Simulation summary

With r2SCAN+rVV10, from the optical spectrum, we obtain for BaCaAc2Te4 (space group R-3m) a Drude plasma frequency of 3.76 eV.
Calculations on tetragonal Ni3BeH (space group P4/mmm) with r2SCAN yield a crystal density of 7.68 g/cm3, an energy relative to the most stable decomposition products of 25 meV per atom, an atomisation energy per atom of 4.18 eV per atom and a DOS at the Fermi level of 0.51 per eV per atom.
Calculations on cubic Sr3SnTe4 (space group Pm-3m) with r2SCAN+rVV10 yield a ΔH_f of -1.58 eV per atom.
With r2SCAN+rVV10, we obtain for orthorhombic Rb2PtP2 (space group Cmcm) an electron Fröhlich coupling constant α of 1.52, a large electron polaron binding energy of 23.2 meV, a Fröhlich α_h of 1.98, a hole Fröhlich polaron binding energy E_pol of 33.4 meV, a ⟨ħω_LO⟩ of 15 meV and a static dielectric constant used in the polaron calculation of 10.9.